First-principles data

| crystal | space group | theory | CIELAB lightness L* | CIELAB red-green coordinate a* | b* value | C* |
|---|---|---|---|---|---|---|
| Mg2PtSn2 | C2/m | r²SCAN | 77 | 1 | -2 | 2 |